With DFT-r2SCAN, we obtain for Ag3GeS4 [Pmn2_1] (+1% uniaxial strain along [001]) a lattice constant a of 7.768 Å, a lattice constant b of 6.836 Å, a lattice constant c of 6.721 Å, a density of 4.881 g/cm³, a mean distance to the nearest neighbour of 2.334 Å and a shortest distance from Ge to its first shell of neighbours of 2.230 Å.